First-principles data

formula, space group, system, functional, remark, effective mass of electrons [m_0], observed
M-niobium pentoxide, -, -, r2SCAN+rVV10, -, 0.52, "Nb2O5 (α): electron mass = 4 m_e (oxygen-deficient, n-type, Seebeck effect)"
Li2MnSnSe4, I-4, +3% biaxial strain in the (110) plane, DFT-PBEsol, -, 0.87, -
C₆N₆O₃, No. 4, biaxially strained by +0.75% in the (001) plane, rVV10, doubtful: the cell may not be fully relaxed, 2.48, -
zinc oxide, No. 160, "(101̄0) in-plane biaxial strain of -3%, no out-of-plane cell relaxation", DFT-r2SCAN, -, 0.20, unstrained ZnO (P63mc): electron mass = 0.27 m_e (mean value)
In2AlN3, Cm, -, DFT-r2SCAN, -, 0.13, -
MgPbTe₄Zn₂, No. 156, -, HSE12, -, 0.69, -
Be₂STe₃Zn₂, No. 25, at 1.5 GPa, DFT-PBEsol, -, 0.36, -
orthorhombic barium indate, -, "[010] axis strained by +2%, remaining dimensions unchanged", DFT-r2SCAN, -, 0.27, -
ClHLi₂, No. 166, -, DFT-PBEsol, -, 0.45, -
C6Cl2N2S4, P21/c, -1.2% biaxial strain in the (001) plane, r2SCAN+D4, -, 1.47, -
Cu₆MoS₈Sn, No. 216, sheared by +1.8% between the [110] and [001] axes, DFT (LDA), doubtful: the differences between the cells may be largely numerical noise or rounding, 0.19, -
C₄H₁₀F₄GeS₂, No. 14, -, r2SCAN+D3(BJ), doubtful, 3.53, -
Na5InF8, I-4, -, DFT-PBEsol, -, 0.59, -
Lu₂SSe₂, No. 71, -, DFT-PBEsol, -, 0.33, -
Al₃InS₄, No. 186, -, PBEsol+D3(BJ), -, 0.53, -
BaO₈Se₂Tl₂, No. 166, -, DFT-PBEsol, -, 0.56, -
RbSeO2F, P21/m, +1.6% biaxial strain in the (001) plane, DFT-HSE06, doubtful, 1.23, -
Rb₃S₄Ta, No. 217, lattice fixed to that of Rb₃TaSe₄, rMGGAC, -, 1.02, -
Tl2AgRhCl6, Fm-3m, -, optB86b-vdW, -, 0.40, -
C₂H₅N₁₁O₂, No. 2, at 1.5 GPa, rVV10, doubtful, 8.93, -
In₂N₅Sc₂Y, No. 160, +2.25% uniaxial strain parallel to [0001], DFT-PBEsol, -, 0.52, -
chalcopyrite-type CuN₂P, -, -2.4% uniaxial strain parallel to [001], mBJ, -, 0.43, -
lanthanum yttrium oxide, No. 148, -, DFT-r2SCAN, -, 0.64, -
BaCaScNbO6, R3, on the lattice of BaSrScNbO6, revTPSS, -, 1.13, -